Simulation summary

Formula  Symmetry  Case  Theory  Result
tetragonal Cd2 Hg2 Se5 Zn1  I-4m2  -2% uniaxial strain parallel to [001]  HSE06  average volume per atom 28 Å³ per atom
hexagonal Ge2 Hf3 Nb3 Si1  P-62m  -  rSCAN  heat of formation -0.6 eV per atom
rhombohedral Ga3 Rh4 Zr1  R-3m  +1% (0001) biaxial strain  r2SCAN  mean density of states in a window of roughly ±0.2 eV centred on EF 0.554 states/eV per atom; E_strained − E_unstrained 2.442 meV per atom; average in-plane stress (σxx + σyy)/2 (tensile > 0) 2.933 GPa
tetragonal Al1 Ga6 La1  P4/mmm  +2% uniaxial strain parallel to [110]  r2SCAN  a 4.669 Å; c lattice constant 7.322 Å; density 6.082 g/cm3; mean NN distance 2.653 Å; minimum first-shell coordination distance d_min of Al 2.669 Å; longest Al bond length in the first coordination shell 2.669 Å